[DFT (PBEsol)] Sn2In (Fmmm): ΔEf = 0.0 eV per atom